DFT results

| formula | symmetry | case | functional | electronic density of states near the Fermi level (within about 0.4 eV) [states/eV per atom] |
|---|---|---|---|---|
| triclinic TaRu<sub>5</sub>Al<sub>4</sub> | No. 2 | neutral Al antisite on the Ru site (next to 6 Al, 6 Ru and 2 Ta), 30-atom cell | hybrid DFT (HSE06) | 0.254 |